PET-OMat-S (machine-learned potential) gives neutral H in an interstitial position in Hg4Pt [Im-3m, No. 229] (25-atom cell, Hg-rich) a formation energy of 0.68 eV.